| Formula | Symmetry | Case | Functional | Result |
|---|---|---|---|---|
| Al2BAs3 | P3m1 | -0.5% uniaxial strain along [0001] | MS2 | computed direct gap E_g,dir 0.941 eV |
| Ba2H2Br3Cl | Pm, no. 6 | - | PBEsol | computed VBM–CBM gap 4.7 eV |
| HfSe3 | P2_1/m, no. 11 | - | rVV10 | atomic volume 24 Å³ per atom |
| MoZr2B6 | P6/mmm, no. 191 | - | PBEsol | formation enthalpy -0.8 eV per atom |